Computed values

crystal, case, theory, remark, result
single Ti adatom at a type-A step edge (square microfacet) of Re(0001), -, transition-state theory on r2SCAN+rVV10, this method missed its lab check on barriers, jump rate per path over the step edge to the lower terrace at 25 °C 5.3 s⁻¹; jump rate per path over the step edge to the lower terrace at 100 °C 1200 s⁻¹; jump rate per path over the step edge to the lower terrace at 250 °C 600000 s⁻¹; jump rate per path over the step edge to the lower terrace at 400 °C 1.9e+07 s⁻¹
"hydroxylated β-Ga2O3(010), with 5.8 terminal OH and 5.8 bridging OH per nm²", "surface Ga atom (bonded to 5 O, and to O of the adsorbate; 1.8 Å below the adsorbate-free surface's top heavy atom) beside the adsorbed product of the step O-GaEt2* + H2O → O-GaEt(OH)* + C2H6 (earlier: GaEt3 binds at O-H and loses Et as C2H6), coverage 0.73 per nm²", r2SCAN ΔSCF on r2SCAN+rVV10 geometries, "its lab check passed, but had no case like this; its calibration, in a metal, may not carry over; the product may have lower forms", binding energy E_b of the gallium 2p3/2 level with respect to the vacuum level of the surface without adsorbates (calibrated to one measured line) 1122.30 eV
single W adatom on the Ta_0.75Pb_0.25 top layer of Ta(110), -, transition-state theory on r2SCAN+rVV10, "not checked against measurements; a lower route may have been missed; the adatom is metastable, as it's lower once it enters or rearranges the surface; the added element's arrangement is assumed", "surface-diffusion hop rate per path, lowest-barrier direction, 25 °C 2.8e-14 s⁻¹; surface-diffusion hop rate per path, lowest-barrier direction, 100 °C 4.7e-09 s⁻¹; surface-diffusion hop rate per path, lowest-barrier direction, 250 °C 0.0042 s⁻¹; surface-diffusion hop rate per path, lowest-barrier direction, 400 °C 8.2 s⁻¹"
Zn_5/h-BN monolayer, unreacted adsorbed state, rev-vdW-DF2, "the same calculation in r2SCAN+rVV10 missed its lab check; a larger cell may hold a lower, longer shape", energy of the non-flat (heaped or upright) geometry referenced to the flat-lying geometry -0.25 eV